Calculated properties

K2NbH6 (P-62m) | r2SCAN | max. atomic moment: 0.33 μB | saturation magnetisation μ_0M_s: 0.00 T | ferromagnetic stabilization energy relative to the lowest competing magnetic order: -22 meV per magnetic atom
tetragonal KNi2TeSe (I4mm) | r2SCAN (remark: the magnetic order is undecided) | max. atomic moment: 0.78 μB | saturation magnetisation μ_0M_s: 0.19 T | magnitude of the spin polarisation P at the Fermi energy: 38 % | ferromagnetic stabilization energy relative to the lowest competing magnetic order: 3 meV per magnetic atom
tetragonal barium oxide (Ba10O) (P-4) | r2SCAN | max. atomic moment: 0.06 μB | saturation magnetisation μ_0M_s: 0.03 T | magnitude of the spin polarisation P at the Fermi energy: 33 %
monoclinic cesium iron chromium sulfide (Cs2FeCrS4) (C2) | r2SCAN+rVV10 (remark: the magnetic order is undecided) | max. atomic moment: 3.20 μB | saturation magnetisation μ_0M_s: 0.00 T
monoclinic iron vanadium sulfide (Fe2VS4) (Cc) | r2SCAN+rVV10 | max. atomic moment: 3.42 μB | saturation magnetisation μ_0M_s: 0.00 T | ferromagnetic stabilization energy relative to the lowest competing magnetic order: -198 meV per magnetic atom
trigonal Yb2O2S (P-3m1) | r2SCAN (remark: the magnetic order is undecided) | max. atomic moment: 0.90 μB | saturation magnetisation μ_0M_s: 0.00 T | ferromagnetic stabilization energy relative to the lowest competing magnetic order: -1 meV per magnetic atom; vs measured: ordered moment = 1.66 μB (for Yb, 1.5 K)
Mn2Sb6Se11 (P-3m1) | r2SCAN+rVV10 | max. atomic moment: 4.08 μB | saturation magnetisation μ_0M_s: 0.00 T | ferromagnetic stabilization energy relative to the lowest competing magnetic order: -326 meV per magnetic atom
tetragonal copper iron titanium sulfide (CuFe2TiS4) (P-42c) | r2SCAN | max. atomic moment: 3.00 μB | saturation magnetisation μ_0M_s: 0.00 T | magnitude of the spin polarisation P at the Fermi energy: 21 % | ferromagnetic stabilization energy relative to the lowest competing magnetic order: -33 meV per magnetic atom